Simulation summary

Formula	Symmetry	System	Method	Remark	Result	measured
lithium iridium oxide Li₄IrO₄	I4/m, tetragonal	(110) facet, film 10.1 angstroms in thickness	TASK	not the ground state	net magnetic moment μ 0.33 μB per atom	-
Fe-Pt-Ni compound Fe₄Pt₄Ni	I4/mmm, tetragonal	(110) facet, film 11.4 angstroms in thickness	HSE06	doubtful: the run may have ended in a false, metastable or unconverged electronic or spin state	density of electronic states g(E) within roughly 0.2 eV on either side of the Fermi level 0.301 states/eV per atom; spin polarisation near the Fermi level -17.24 %; largest atomic spin magnetic moment 3.521 μ_B	-
calcium ruthenium phosphide CaRu₆P₄	P6̄m2, hexagonal	Se dopant on a P site (9-fold site), site fraction 1/12	HISS	-	density of electronic states g(E) within roughly 0.4 eV on either side of the Fermi level 0.307 states/eV per atom	-
ordered PtS₁.₅Se₀.₅	-	neutral antisite S on the Se sublattice in a sheet, 36-atom cell, μ_i = μ_i(pure element)	PET-MAD-S 1.6 (machine-learned potential)	-	formation energy E_f -0.07 eV	-
Zr-Ru-Zn compound Zr₃RuZn₂	P3̄m1, trigonal	(101̄0) facet, film 8.0 angstroms in thickness	HSE06	-	theoretical electronic band gap 0.00 eV	-
Fe-Ir-Pt compound FeIr₂Pt	-	(100)-oriented film, thickness t ≈ 8 Å	LDA	-	net magnetic moment μ 0.84 μB per atom	-
TiSiO4	F-43m	neutral Si-on-Ti antisite, 24-atom cell	r2SCAN	-	avg. 1NN radial relaxation around the defect (+ outward, − inward) -0.160 Å; maximum host-atom displacement 0.160 Å	-
(001)-oriented In₂HfCl₂Br₄ surface	C2/m, monoclinic	film 11.9 angstroms in thickness	LDA	-	ionization potential 6.72 eV	-
cobalt aluminum silicide Co₂Al₃Si	Fd3̄m, cubic	Pd dopant on a Co site, site fraction 1/8	LDA	-	density of electronic states g(E) within roughly 0.4 eV on either side of the Fermi level 0.383 states/eV per atom	-
TiMo₃Se₃Te₅	P1, triclinic	S dopant on a Se site (next to 1 Mo and 2 Ti), site fraction 1/6	r2SCAN+rVV10	-	density of electronic states g(E) within roughly 0.4 eV on either side of the Fermi level 0.425 states/eV per atom	-
(112̄0)-oriented Hf₄C₂AsTe surface	P6̄m2, hexagonal	film 3.4 angstroms in thickness	HSE12s	-	theoretical electronic band gap 0.00 eV	-
rhombohedral BaTiO3	R3m	-	HSE06	-	theoretical largest spacing between adjacent energy levels near the Fermi level 4.111 eV; theoretical HOMO-LUMO energy gap ΔE_HL 4.111 eV	BaTiO3 (perovskite): band gap = 3.2 eV (approximate, undoped)
Zr2CoGa3	P63/mmc	(10-10) surface, 4.5 Å film	EV93	doubtful	spin polarisation near the Fermi level -4.11 %	-
indium gallium antimonide In₃Ga₄Sb₇	I4̄m2, tetragonal	-	PBEsol	-	theoretical HOMO-LUMO energy gap ΔE_HL 0.000 eV	-
cubic perovskite BaNbO₃	-	Al dopant on a Nb site, site fraction 1/7	PBEsol	-	density of electronic states g(E) within roughly 0.4 eV on either side of the Fermi level 0.214 states/eV per atom	-
4H-AgI	P6₃mc, hexagonal	2D sheet, 2-layer stack	r2SCAN	-	CBM effective mass 0.31 m_0	-
titanium boride TiB	Pnma, orthorhombic	(110) facet, film 8.1 angstroms in thickness	MVS	-	workfunction 3.88 eV	-
scandium oxide Sc₄O	Cmce, orthorhombic	(110) facet, film 11.2 angstroms in thickness	PBEsol	-	average distance from each atom to its closest neighbor 2.167 Å; film thickness (nucleus to nucleus) 9.910 Å; shortest interatomic distance 2.046 Å	-
CsPbCl₂Br	P4/mbm, tetragonal	-	PBEsol	-	c13 12.01 GPa; c33 58.85 GPa; c44 6.04 GPa; polycrystalline Poisson's ratio ν (Hill average) 0.317; aggregate compressional wave velocity V_P 2.732 km/s; aggregate shear-wave velocity V_S 1.415 km/s	-
calcium nickel phosphide Ca₂Ni₃P₄	P4̄m2, tetragonal	Co dopant on a Ni site (site 1 of 3), site fraction 1/12	PBEsol+DMFT	-	largest long-lived d-shell local moment in the paramagnetic state 0.297 μ_B; largest instantaneous d-shell magnetic moment 1.394 μ_B	-
Ba₃La₃AsP₂Se₃	Cm, monoclinic	-	HSE06	-	theoretical electronic band gap 1.39 eV	-
Ba-Pd-Zn-Al compound BaPdZnAl	R3m, rhombohedral	neutral antisite Pd on the Zn sublattice, 32-atom cell, μ_i = μ_i(pure element)	PET-OMat-S (machine-learned potential)	-	formation energy E_f -0.49 eV	-
vanadium oxide VO₂	P1̄, triclinic	(100) facet, film 4.6 angstroms in thickness	HSEsol	doubtful: this k-mesh is coarse for a metal	ionization potential 6.38 eV	-
Ni-Cu compound Ni₇Cu₂	P6̄2m, hexagonal	(101̄0) facet, film 17.6 angstroms in thickness	PBEsol	-	γ_surf 2.05 J m-2	-
Zr-Nb-Ga compound ZrNbGa	P4/nmm, tetragonal	(100) facet, film 3.8 angstroms in thickness	PBEsol	-	γ_surf 2.21 J m-2	-
ZrTiCu2Si4	P4mm	neutral Ti vacancy, 32-atom cell, from the pure elements	PBEsol	-	formation energy E_f 3.70 eV	-
(112̄0)-oriented ordered Cd₀.₂₅Zn₀.₇₅Se₀.₅Te₀.₅ surface	P3m1, trigonal	film 10.5 angstroms in thickness	rMS-RPBEl	doubtful: it includes the strain energy of another functional's geometry	γ_surf 0.05 J m-2	-
Sc4CN	C2/m	(010) surface, 8.1 Å film	r2SCAN+D3(BJ)	-	γ_surf 2.23 J m-2	-
ordered MgS₀.₂₅Te₀.₇₅	Pmm2, orthorhombic	neutral vacancy on the Te sublattice (site 1 of 2), simulation box of 32 atoms	HSE06	-	theoretical largest spacing between adjacent energy levels near the Fermi level 2.000 eV; theoretical HOMO-LUMO energy gap ΔE_HL 2.000 eV	-
(112̄0)-oriented ordered GeS₀.₂Se₀.₆Te₀.₂ surface	R3m, rhombohedral	film 5.9 angstroms in thickness	r2SCAN	-	ionization potential 5.31 eV	-
palladium gold bismuth antimonide Pd₃AuBi₆Sb₂	R3̄, rhombohedral	(0001) facet, film 4.0 angstroms in thickness	r2SCAN+SOC	doubtful: it includes the strain energy of another functional's geometry	γ_surf 0.33 J m-2	-
CaTlSCl	R3m, rhombohedral	-	r2SCAN+rVV10	-	CBM effective mass 1.12 m_0	-